According to DFT (r2SCAN), Mg₅Rh₄Pd in P4/mmm has a single-crystal elastic constant C11 of 187 GPa, a single-crystal elastic constant C12 of 92.6 GPa, a single-crystal elastic constant C13 of 90.5 GPa, a single-crystal elastic constant C33 of 188 GPa, a single-crystal elastic constant C44 of 75.3 GPa and a single-crystal elastic constant C66 of 76.7 GPa.
According to DFT (r2SCAN), PuO(AsO₄) in C2/c has a single-crystal elastic constant C46 of 3.0 GPa.